Calculated properties

When K3Nb3O6(BO3)2 in P-62m is calculated with r2SCAN, the energy above the hull (EAH) is 0.0 meV/atom, the crystal binding energy relative to isolated atoms is 6.16 eV per atom and the mass per unit volume is 3.85 g/cm3.

We ran HSE06 on GaZrSe in P4/nmm and found that its theoretical electronic band gap is 0.00 eV.

We ran r2SCAN on Ti4CoZn in P4/mmm and found that its unsigned quadrupole coupling constant (QCC) of Zn is 5.62 MHz and its maximum zinc nuclear quadrupole resonance (NQR) frequency is 1.68 MHz.

When Rb2NaMoF6 in Fm-3m is calculated with r2SCAN+U, the Rb 4p electron count per atom (filled states) is 6.0, the centroid of the occupied Rb 4p PDOS (E_VBM = 0) is -9.74 eV, the Mo 4d electron count per atom (filled states) is 3.9, the centroid of the occupied Mo 4d PDOS (E_VBM = 0) is -2.48 eV, the F 2p electron count per atom (filled states) is 5.7 and the centroid of the occupied F 2p PDOS (E_VBM = 0) is -4.10 eV.

When Fe3Ge in I4/mmm is calculated with r2SCAN, the bare conduction-electron plasma energy Ep is 6.23 eV, the energy of the lowest plasmon mode is 18.89 eV, the plasmonic quality factor −ε1/ε2 at 633 nm is 0.24, the total solar absorptance of an opaque surface is 38 %, the visible transmittance T_vis at a film thickness of 10 nm is 30 % and the hyperbolic window width is 0.00 eV.

We ran r2SCAN on Th2CuAuAl6 in P4mm and found that its Au 5d electron count per atom (filled states) is 9.5, its occupied Au 5d band centre relative to EF is -6.33 eV, its Al 3p electron count per atom (filled states) is 2.2 and its occupied Al 3p band centre relative to EF is -3.56 eV.

We ran r2SCAN+rVV10 on WTe2 in P-6m2 and found that its volume is 28.3 A^3/atom.

When La5Co2Al2 in Pbam is calculated with r2SCAN, the 5d-projected local density of states at the Fermi level per eV per lanthanum atom is 0.52, the 4f-projected local density of states at the Fermi level per eV per lanthanum atom is 0.082, the 3d-projected local density of states at the Fermi level per eV per cobalt atom is 0.52 and the 3p-projected local density of states at the Fermi level per eV per aluminum atom is 0.53.

We ran r2SCAN on RhPdSi2 in Pmc21 and found that its interband part of Im ε(ω) at a photon energy of 3 eV is 17 and its interband part of Im ε(ω) at a photon energy of 5 eV is 11.

We ran r2SCAN on LaPt2Ga5 in Immm and found that its real relative permittivity (n² − k²) at 633 nm is -1.9 and its imaginary part of the relative permittivity at 633 nm is 24.

We ran r2SCAN+rVV10 on NpBr3 in P6_3/m and found that its theoretical electronic band gap is 1.97 eV.

We ran HSE06 on C8H14NO7V in P-1 and found that its theoretical lowest direct bandgap is 3.46 eV and its theoretical Eg^SOC is 3.46 eV.

We ran r2SCAN on IrAuZn2 in P4/mmm and found that its volume is 14.5 A^3/atom.

We ran r2SCAN+rVV10 on C11H21AlO6 in P-1 and found that its CB effective mass me* at 30° from the a* direction is 9.9 m_0 and its effective electron mass at 19° to the c direction is 15 m_0.

When Mg2As2O7·2H2O in P2_1/c is calculated with r2SCAN, the bulk-to-shear modulus ratio is 1.60, the longitudinal speed of sound is 5.79 km s⁻¹, the S-wave velocity VS is 3.38 km s⁻¹, the mean acoustic wave velocity is 3.74 km s⁻¹, the Debye temp. is 513 K and the κL,min is 1.5 W m⁻¹ K⁻¹.

We ran r2SCAN on Sr2Ga7Si in P-4m2 and found that its mean atoms-in-molecules (AIM) charge on Sr is 1.39 e, its mean atoms-in-molecules (AIM) charge on Ga is -0.32 e and its mean atoms-in-molecules (AIM) charge on Si is -0.54 e.